Calculated properties

We ran PBE on TiN-gated GaN with an 8-monolayer nitride barrier (layer sequence 7×Al, 1×Ga) and In in channel monolayer 3 at strain ε = −2.4% (remark: planes in order from the GaN) and found that its two-dimensional carrier density n_2D is 18.3 10¹²/cm², its average barrier height is 1.94 eV, its minimum nitride-plane buckling is 0.61 angstrom, its electron gas depth is 5.99 angstrom and its energy difference between subbands is 1.16 eV.
When NbC on nitride planes Al·Al·Al·Al·Al·Al·Al·Al·Al·Al·Al·Al·Al·Al on GaN at −2% strain, In in channel plane 7 is calculated with PBE (remark: planes in order from the GaN), the two-dimensional carrier density n_2D is 23.0 10¹²/cm², the average barrier height is 1.98 eV, the minimum nitride-plane buckling is 0.60 angstrom, the electron gas depth is 14.5 angstrom and the energy difference between subbands is 0.599 eV.